Computed values

Compound & Symmetry & System & Method & Remark & Result \\
\hline
MgCd3STe3 & P3m1 & (11-20) surface, 4.5 Å film & DFT-LDA & - & theoretical smallest direct gap 2.534 eV \\
OSn$_{2}$Sr$_{6}$ & P2$_{1}$/c & $\mathrm{Va_{Sr}}$ (q = 0) (site 3 of 3), 36-atom supercell & HSE & - & theoretical widest gap near the Fermi level 0.209 eV; theoretical gap between filled and empty levels 0.209 eV; largest spin moment on one atom 0.032 μB \\
Hf$_{5}$Ru$_{6}$Sn & Immm & (001) surface plane, slab thickness = 6.8 Å & r²SCAN & - & work function 4.53 eV \\
HfHgLi$_{4}$ & C2/m & - & GGA-PBEsol & - & bulk modulus 32 GPa \\
Al$_{8}$Ir$_{4}$V$_{3}$ & Pm-3m & $\mathrm{Va_{V}}$ (q = 0), 30-atom supercell & r²SCAN & - & mean outward shift of the defect site's first shell of neighbours -0.109 Å; largest shift of a host atom 0.114 Å \\
Fe$_{4}$Ni$_{3}$Pd$_{2}$Pt & P4mm & (110) surface plane, slab thickness = 7.4 Å & HSE & - & density of states within about 0.2 eV of the Fermi level 0.276 states/eV per atom; spin polarisation near the Fermi level -7.21 %; largest spin moment on one atom 3.540 μB \\
BrCaO & C2/m & atomically thin sheet, 1 monolayer & DFT-LDA & - & ionization potential 7.96 eV \\
LiSr2AgO4 & P4/mmm & neutral Sr vacancy, 32-atom cell & r2SCAN+D3(BJ)-ATM & - & theoretical widest gap near the Fermi level 0.880 eV; theoretical gap between filled and empty levels 0.000 eV \\
S$_{3}$SeSnTi & Pm & - & GLLB-SC & - & theoretical smallest direct gap 1.053 eV \\
AsC$_{2}$SbTa$_{4}$ & P-6m2 & - & r2SCAN+SOC & doubtful: it includes the strain energy of another functional's geometry & energy of formation -0.53 eV per atom \\
CuO$_{7}$Si$_{2}$Sr$_{2}$ & P-42$_{1}$m & - & vdW-DF-C09 & - & largest spin moment on one atom 0.592 μB \\
Br$_{6}$Cd$_{2}$Sn & C2/m & - & r2SCAN+D3(BJ) & - & energy of formation -1.14 eV per atom \\